Calculated properties

Task: estimate the PBE0-D3(BJ)//ωB97X-D3(BJ) result for gaseous Nb(O)Me2 (name: dimethyloxoniobium) (remark: not checked against measurements; a ground state's spin is unsure).
Answer: adiabatic electron affinity 0.99 eV and anion vertical detachment energy 1.51 eV

Q: What does RPBE//rev-vdW-DF2 give for Cl loss from CH3Cl* to give CH3* and Cl* on the Si-terminated (210) facet of TiSi (axis convention b < c < a)?
A: The activation barrier from the adsorbed reactant is 1.10 eV and the energy of the transition state relative to the gas-phase reactant is 0.95 eV.